crystal & symmetry & case & theory & remark & result \\
\hline
hydrogenated amorphous silicon carbonitride (SiCN:H) with 39% H (modelled as Si36N22C28H54) & - & reaction Si-H + H2S → Si-SH + H2 of one molecule with one Si-H bond, at one 1.5 Å bond picked as typical, with the attacked Si bonded to 1 H, 1 N and 2 C, and the leaving H to 1 Si & r2SCAN+rVV10 & the glass is a bond-switching model & ZPE(pre-reaction complex) − ZPE(free molecule) − ZPE(empty glass) 0.05 eV; ZPE correction to the TS energy (relative to the gas-phase molecule and the empty glass) -0.02 eV; ΔZPE of reaction (free gas + empty glass → reacted glass + gas-phase by-product) -0.10 eV \\
gaseous MoCp(NH2)2 & - & name: diamido(cyclopentadienyl)molybdenum & ωB97M-V//ωB97X-D3(BJ) & a ground state's spin is unsure & doublet-state electronic energy with respect to the quartet state -0.01 eV \\
amorphous InGaZnO4 of low density (5.53 g/cm³) & - & O atom (bonded to 1 In, 2 Ga and 1 Zn; 3.73 Å from the defect) at an O vacancy (charge 0; the missing O was bonded to 1 In and 2 Ga; nearest metals Ga at 1.6 Å, In at 1.7 Å, Ga at 2.5 Å, Zn at 3.0 Å and Ga at 3.5 Å) & LAK on r2SCAN geometries & such values missed their lab check; a learned potential made the glass & oxygen-17 quadrupolar coupling C_Q 1.87 MHz \\
bilayer van der Waals heterostructure of SnS2 on GaS with parallel AbbA CaB stacking & - & registry given bottom first, anions in caps, strained to a shared lattice constant a & LDA & not checked against measurements & relative energy (AbbA BcA stacking taken as zero) 5.73 meV per unit cell; vdW gap d_vdW (atomic plane to atomic plane) 2.936 Å; electrostatic potential of the top vacuum region relative to the bottom one -2.7 mV; interlayer shear mode (SM) frequency for rigid layers 17.7 cm-1; interlayer breathing mode frequency in the rigid-layer approximation 30.2 cm-1 \\
an O vacancy near the interface of amorphous Al2O3 on amorphous InGa3Zn2O8 & - & 5.1 Å into the amorphous Al2O3 from interface 2, total charge +1, reaction: H in the O vacancy → the vacancy + H on a nearby anion & r2SCAN & one path at one site in one model; not checked against measurements & Ea (forward) 1.95 eV \\
SnP3 (tin triphosphide) & R-3m, #166 & r2SCAN-relaxed structure & LAK + Boltzmann transport with a constant mean free path & not checked against measurements & transverse orbital magnetoresistance Δρ/ρ at Bλ = 100 T nm (averaged over three axes) 0.40 %; transverse orbital magnetoresistance Δρ/ρ at Bλ = 1000 T nm (averaged over three axes) 18 %; three-axis-averaged longitudinal orbital magnetoresistance at Bλ = 100 T·nm 0.26 %; three-axis-averaged longitudinal orbital magnetoresistance at Bλ = 1000 T·nm 14 % \\
clean GaN(10-10) & - & ordered monolayer of the thiol C12H26S (R-SH → RS* + H*, R = dodecyl, H* on a surface anion), 3.04 molecules per square nanometre, with 1 in the computational cell & r2SCAN+rVV10 on rev-vdW-DF2 geometries & this kind of calculation missed its lab check; such changes were mostly too negative & Φ_coated − Φ_uncoated (step in E_vac at zero band bending) -0.06 eV \\
solid Co(C5Me5)2 & - & molecular crystal, space group Cmce, 2 formula units per primitive cell & PBE0-D4//rev-vdW-DF2 & the same calculation in rev-vdW-DF2 missed its lab check on differences between like compounds; melting and decomposition are ignored; this method overstates metal-organics' vapor pressures, on average over tenfold; the crystal has an imaginary mode; a very soft mode may overstate the entropy and pressure & common logarithm of the equilibrium vapor pressure in Pa at 25 °C 0.4; common logarithm of the equilibrium vapor pressure in Pa at 100 °C 3.6; common logarithm of the equilibrium vapor pressure in Pa at 150 °C 5.0; common logarithm of the equilibrium vapor pressure in Pa at 200 °C 6.2; temperature at which the vapour pressure of the solid reaches 1 Torr 335 K \\
rutile tin dioxide & - & Ti-for-Sn substitution (Ti_Sn), charge +1, spin 1/2, about C2v symmetry, nucleus: Ti with 6 O at 1.85 to 2.21 Å, part of the defect, 2.21 Å from the atom with the most spin & HSE06 & - & spin density integrated over the atom's Voronoi cell -0.020 electrons; site-projected net spin of s character (PAW sphere) -0.001 electrons; l = 1 component of the spin population in the atom's PAW sphere -0.002 electrons; d-projected spin magnetization within the atom's PAW sphere -0.017 electrons \\
gaseous IrO2H & - & name: hydridodioxoiridium & ωB97M-V without VV10//ωB97X-D3(BJ) & not checked against measurements & static isotropic electronic polarizability α_iso 6.28 Å3 \\
amorphous In-Ga-Zn oxide (In:Ga:Zn = 3:1:2) & - & O atom (bonded to 3 In and 1 Zn; to 2 In and 1 Zn without the defect; 3.06 Å from the defect) at an O vacancy holding one H (charge +1; as H on metal; the missing O was bonded to 3 In and 1 Ga; nearest metals In at 2.0 Å, In at 2.2 Å, In at 2.3 Å, Ga at 2.8 Å and Zn at 3.2 Å) & r2SCAN & such values missed their lab check; a learned potential made the glass; the sign means little, as η is near 1 & oxygen-17 quadrupolar coupling C_Q 2.89 MHz; electric field gradient asymmetry parameter 0.94 \\
O-O dimer formed by self-trapped holes (peroxide, defect charge +2) in an amorphous oxide with cation ratio In:Ga:Zn = 2:1:1 & - & Fermi level at the conduction band minimum, against the perfect film & HSE06 & a learned potential made the glass; not checked against measurements, and a related check on crystals missed & standard deviation over sites at the top of the valence band of the formation energy (charge +2) 0.32 eV \\
aqueous cleavage of the Si-C bond of Si(OH)3-CH=CH2 (a cluster model of a low-k film, as made or after a plasma) by acid hydrolysis with H3O⁺ & - & direct reaction in 1 M etchant without forming an adduct, 3 extra explicit solvent waters & r2SCAN-D4/SMD//B3LYP-D4 & this method missed its lab check; the change with temperature is unreliable; probably too high, as the hydronium must stay beside the bond & log₁₀(k_TST/s⁻¹) per bond (80 °C, [etchant] = 1 M) -6.0; log₁₀(k_TST/s⁻¹) per bond (160 °C, [etchant] = 1 M) -4.4 \\
gas-phase dissociative ionization e⁻ + CoMe(CO)4 → CoMe(CO)3⁺ + CO + 2 e⁻ & - & - & r2SCAN-D4//ωB97X-D3(BJ) & not checked against measurements; the double hybrid and the other functionals disagree & thermochemical reaction threshold ΔE(0 K) 9.34 eV \\
reaction of HCl with Ga(OH)2(H2O)–NHGa(OH)2(H2O) (model compound for GaN) that cleaves the Ga–N linkage in aqueous solution & - & 1 M pre-complexed etchant, +3 explicit H2O, new metal-ligand bond forms first & ωB97M-V/C-PCM//B3LYP-D4 & this method missed its lab check; no saddle was found, so a constrained structure stands in for it; includes the metal's uptake of water; the metal may hold too few waters; forms with a further bridge, which can be much lower, were left out & ΔG‡(TS1) vs. separated reactants (Ga–Cl formation, 25 °C) -19.1 kJ/mol \\
neutral hydrolysis of the Si-O bond in the silicon oxynitride cluster model Si(NH2)(OH)2-OSiH3 in water & - & pure water, 3 explicit water molecules added, via the associative pathway & ωB97M-V/SMD//B3LYP-D4 & this method missed its lab check; probably overstates the barrier, as another protonated group would leave first & electronic part (gas phase) of the Gibbs activation barrier at 25 °C 124.9 kJ/mol; continuum solvation correction ΔΔG_solv to the free-energy barrier at 25 °C -46.4 kJ/mol; ZPE contribution to ΔG‡ at 25 °C -7.8 kJ/mol; thermal enthalpy contribution to the Gibbs free energy of activation at 25 °C -0.8 kJ/mol; −TΔ‡S (25 °C) 0.6 kJ/mol \\
gaseous GeH2F & - & name: fluorogermyl radical & binary-encounter-Bethe (BEB) theory on Hartree-Fock orbitals with an ωB97M-V threshold & not checked against measurements & 70 eV total electron ionisation (EI) cross-section 4.80 Å²; 100 eV total electron ionisation (EI) cross-section 4.71 Å²; 200 eV total electron ionisation (EI) cross-section 3.81 Å²; 500 eV total electron ionisation (EI) cross-section 2.29 Å²; 1000 eV total electron ionisation (EI) cross-section 1.40 Å² \\
bare α-Al2O3(0001) & - & Cl atom (bonded to Al of the surface) of reacted Cl2 (split into Cl (on O) and Cl (on Al)), coverage 0.73 per nm² & r2SCAN on r2SCAN+rVV10 geometries & other products may be lower & ground-state Bader charge of Cl -0.84 e; Q_Bader of Cl (final state, incl. core-hole charge) 0.03 e; increase in the adsorbate's Bader electron population with the core hole (an overestimate of the charge transfer) 0.15 \\
the reaction Rh(chd)* → Rh* + chd* on Rh(111) & - & chd: 1,3-cyclohexadiene & rev-vdW-DF2 & DFT didn't follow the whole path & Rh-C bond length in the transition state (breaking bond) 2.09 Å; transition-state imaginary-mode wavenumber with immobile slab atoms, sign dropped 58 cm-1; net charge on the adsorbate at the saddle point (Bader partitioning) 0.18 e; ΔE_ZPE‡ for the forward reaction -0.07 eV \\
ZnO (zinc oxide) & - & Ni-for-Zn substitution (Ni_Zn), charge +1, spin 3/2, about C3v symmetry, nucleus: O with 1 Ni at 1.87 Å and 3 Zn at 2.03 Å, 1.87 Å from the atom with the most spin, mean of 4 alike & PBEsol on HSE06 geometries & - & isotropic hyperfine interaction with the oxygen-17 nucleus -14.9 MHz; anisotropic ¹⁷O hyperfine coupling constant b (A∥ = a + 2b) -6.62 MHz; ¹⁷O quadrupole coupling constant -2.05 MHz; spin density integrated over the atom's Voronoi cell 0.219 electrons \\
Mn single atom on defective free-standing 1H-WS2 monolayer with a four-atom vacancy (1 W + 3 neighbouring S) cut from the upper side & - & at the site where it settles coming from above & r2SCAN+rVV10 & this method missed its lab check & out-of-plane position relative to the sheet centre plane -0.26 Å \\
α-quartz SiO2(0001) surface at a geminal hydroxyl coverage of 9.7 nm⁻² & - & N atom (in C12H31N4W; bonded to H, 2 C and W; donating an H bond to O) of reacted W(NtBu)2(NMe2)2 (turned into C12H31N4W (with H from the slab, on O)), surface coverage 0.70 nm⁻² & r2SCAN on r2SCAN+rVV10 geometries & other products may be lower & ground-state Bader charge of N -1.22 e; Q_Bader of N (final state, incl. core-hole charge) -1.24 e; increase in the adsorbate's Bader electron population with the core hole (an overestimate of the charge transfer) 0.08 \\
solid Zn(C10H20N3S2)2 (C10H20N3S2 has SMILES CCN(CC)C(=S)N=C([S-])N(CC)CC) & - & molecular crystal, sp. gr. P21/c, Z(primitive) = 4 & rev-vdW-DF2 & this method missed its lab check on differences between like compounds; this functional's sublimation energies depend on the pseudopotentials & static sublimation energy without vibrational contributions 203.8 kJ/mol; enthalpy of sublimation at 298 K, estimated as the static sublimation energy minus 2RT 198.9 kJ/mol; cohesive energy of the crystal relative to unrelaxed molecules 221.6 kJ/mol; ΔE_relax (isolated molecule, crystal geometry → optimized geometry) -17.8 kJ/mol \\
monoclinic hafnia & - & Mo-for-Hf substitution (Mo_Hf), q = +2, defect density 1×10²⁰ cm⁻³, without phonon-carrier scattering, orientational average & r2SCAN + T-matrix and Boltzmann transport & this method missed its lab check on dopants that give free carriers; the host's anharmonic force constants fit less well than usual & lattice thermal conductivity at 300 K with defect scattering from the mass difference only 12.6 W/(m K) \\
clean copper (111) surface & - & reaction [C4H9O3P]H* + RuO4 → [C4H9O3P]RuO3(OH)* at a full inhibitor layer of butylphosphonic acid (bound by BuPO3H2 → PC4H10O3* + ½ H2; 5.4 per nm²), less one molecule per cell,, lateral cell area 1.48 nm², under 10 Pa of gas & transition-state theory on r2SCAN+rVV10 & not checked against measurements; from a constrained structure, not a true saddle; its electronic state is in doubt; the rate leaves out the wait in a deeper state, so may be far too fast; the reference layer relaxed to a lower form; the top may be a constrained point on the way into the layer; with estimated vibrations & common logarithm of the rate coefficient for the reverse process (per second) at 250 °C -7.4; log10 of the reaction probability at 250 °C -1.1 \\
(Y_Hf, V_O) defect pair at the 180° domain wall parallel to (100) in the polar orthorhombic Pca2₁ phase of HfO2 & - & with the tetragonal pattern reversed and the polar layers in register, charge +1, defect at (0, 0, 0) and (0.25, -0.25, -0.25) of the non-polar parent's cell, 3-fold O site, one defect per 51 Å² of wall & PBEsol on r2SCAN+rVV10 geometries & not checked against measurements; the defect changes its form as the wall passes; a layer can be half reversed, so the wall's places are only nominal; the wall slides freely from some places; the wall is held partway through a step, so it depends on the defects' spacing; uncorrected for its images' field, which can attract the wall & Eb to the domain wall (positive if attractive) 0.924 eV \\
the gas-phase dissociative electron attachment e⁻ + SnH(vinyl) → Sn(vinyl)⁻ + H & - & - & ωB97M-V//ωB97X-D3(BJ) & not checked against measurements & thermochemical reaction threshold ΔE(0 K) 1.63 eV \\
Al2Ca & Fd-3m & interstitial O & LAK + defect scattering theory & not checked against measurements & specific residual resistivity (dilute limit) 12.1 μΩ cm per at.% \\
β-Si3N4(0001) termination carrying 6.0 NH2 + 6.0 NH per nm² & - & C atom (in CO; bonded to O, and to N and Si of the surface) of reacted CO (turned into CH2NO (with NH2 from the slab, on Si)), surface coverage 0.67 nm⁻² & r2SCAN ΔSCF on r2SCAN+rVV10 geometries & not checked against measurements; other products may be lower & C 1s initial-state shift vs. O-bound C in CO(g) -1.58 eV \\
reaction HI* → H* + I* on N-terminated ε-TaN(10-11) & - & - & harmonic transition-state theory on rev-vdW-DF2 & this method missed its lab check on barriers & log10 kf(200 °C) in s⁻¹ 11.0; log10 kf(300 °C) in s⁻¹ 11.3; log10 kf(400 °C) in s⁻¹ 11.5; log10 of the site-normalized backward rate constant in s⁻¹ at unit coverages, 300 °C -9.9; log10 of the reactive sticking coefficient at 300 °C 0.0 \\
an adlayer of (CH3)3CN on Si-terminated TaSi2(10-12) & - & 1.53 nm² cell & rev-vdW-DF2 & not checked against measurements & integral formation energy per adsorbate at 0.7 nm⁻² coverage, vs. CH4(g), NH3(g) and H2(g) 1.53 eV; integral formation energy per adsorbate at 1.3 nm⁻² coverage, vs. CH4(g), NH3(g) and H2(g) 1.56 eV; integral formation energy per adsorbate at 2.0 nm⁻² coverage, vs. CH4(g), NH3(g) and H2(g) 1.63 eV; integral formation energy per adsorbate at 2.6 nm⁻² coverage, vs. CH4(g), NH3(g) and H2(g) 1.71 eV; integral formation energy per adsorbate at 3.3 nm⁻² coverage, vs. CH4(g), NH3(g) and H2(g) 1.93 eV; integral formation energy per adsorbate at 3.9 nm⁻² coverage, vs. CH4(g), NH3(g) and H2(g) 2.19 eV \\
aqueous reaction NH3 + Al(OH)2(NHAl(OH)2(H2O))(H2O) → Al(OH)2(NH2)(H2O) + Al(OH)2(NH2)(H2O) & - & 1 M undissociated species in pure water, implicit solvent only & ωB97M-V/C-PCM//B3LYP-D4 & checked against only a few measurements & Gibbs free energy of reaction at 25 °C -54.9 kJ/mol \\